Simulation summary

According to GGA-PBE, TaNbP2 (space group Imm2, no. 44) has a d_max from Ta to its first coordination shell of 2.544 angstrom.